DFT results

PbCdSSe (R3m), biaxial ε_∥ = -1%, (101̄0) plane by PET-OMAD-S (machine-learned potential) => volume 23.6 Å³ per atom
AlScN₂ (P4/mmm), +2% strain along the [100] axis, no transverse cell relaxation by WC => theoretical band gap 0.58 eV
CuLiO₂ (C2/m) by PET-OMAD-S+D3(BJ) (machine-learned potential) => lowest optical phonon at the zone centre (negative if imaginary) 178.1 cm⁻¹
TaYLi (P6₃/mmc) by PBE => density 7.248 g/cm³, mean distance to the nearest neighbour 2.730 Å, lattice constant a 5.179 Å, lattice constant c 5.460 Å, mean distance from the Y site to its 11 nearest neighbours 3.105 Å
InScO₃ (R32) by SevenNet-l3i5 (machine-learned potential) => elastic constant C44 65.44 GPa, Poisson's ratio (Hill average) 0.326, longitudinal speed of sound in a polycrystal 6.754 km/s, transverse speed of sound in a polycrystal 3.434 km/s, elastic Debye temperature 492.0 K
Nb₄Ta₄SiCN₄ (C222) by PBE (remark: doubtful: it includes the strain energy of another functional's geometry) => formation energy -0.57 eV per atom
W₃Ti₂NbN₆ (P3m1), at 7.5 GPa by PBEsol => density of states within about 0.4 eV of the Fermi level 0.389 states/eV per atom
Li2GeMoO6 (R-3) by PET-OMat-S (machine-learned potential) (remark: without LO-TO splitting) => highest zone-center phonon frequency 822 cm⁻¹
BaPbTi2O6 (Pmm2) by PBEsol => longest distance from Pb to its first shell of neighbours 2.805 Å
RbKH₂ (P4/mmm) by vdW-DF-C09 => formation energy -0.35 eV per atom
NbVC₂ (P6̄m2), biaxial ε_∥ = -3%, (0001) plane by PET-OMat-S (machine-learned potential) (remark: without LO-TO splitting) => highest zone-center phonon frequency 693 cm⁻¹
In3Sb (Pmm2) by LDA => volume 25.3 Å³ per atom
Nb₂TiHfSi₄ (Pm) by PBEsol => density of states within about 0.2 eV of the Fermi level 0.483 states/eV per atom
WVN₂ (P3̄m1) by PBEsol => elastic constant C13 204.5 GPa, elastic constant C33 867.3 GPa, elastic constant C44 289.4 GPa, Poisson's ratio (Hill average) 0.234, longitudinal speed of sound in a polycrystal 7.730 km/s, transverse speed of sound in a polycrystal 4.553 km/s
wurtzite tin carbide, biaxial ε_∥ = +1.5%, (0001) plane by PBE => lowest optical phonon at the zone centre (negative if imaginary) 98.62 cm⁻¹
Cu₃NiPt (R3m), biaxial ε_∥ = +1%, (0001) plane by PBEsol => volume 12.3 Å³ per atom